{"formula": "natisite-type TiNa2GeO5", "case": "Sb-on-Ge substitution (Sb_Ge), 1 in 4", "xc": "BEEF-vdW", "net spin moment of the cell [μB]": 0.999, "largest spin moment on one atom [μB]": 0.173}
{"formula": "InGaMgO4", "sg": "R3m", "case": "neutral Mg-on-Ga antisite, 28-atom cell", "xc": "PBEsol", "net spin moment of the cell [μB]": 0.999, "largest spin moment on one atom [μB]": 0.208}
{"formula": "HP-clinoenstatite MgSiO3", "case": "Sb-on-Si substitution (Sb_Si), 12.5% Sb", "xc": "PBEsol", "net spin moment of the cell [μB]": 1, "largest spin moment on one atom [μB]": 0.202}
{"formula": "NiBaO3", "sg": "P63mc, #186", "case": "Ag-on-Ni substitution (Ag_Ni), 1 in 6", "xc": "PBEsol", "net spin moment of the cell [μB]": 1, "largest spin moment on one atom [μB]": 0.307}